Calculated properties

compound  system  theory  remark  harm. freq. [1/cm]
α-cristobalite SiO2(101) with a single-silanol density of 4.9 nm⁻²  band of the bend of OH bonded to Si (mixed with the Si-O stretch of OH bonded to Si; motion of the slab's own bonds; the higher in wavenumber of 2 such; one mode per cell) at the reacting site before the step O-MoCl4* + BEt3 → O-MoEtCl3* + BEt2Cl (earlier: MoCl5 binds at O-H and loses Cl as HCl), 1.6 nm² cell  r2SCAN+rVV10  such values missed their lab check in r2SCAN+rVV10  987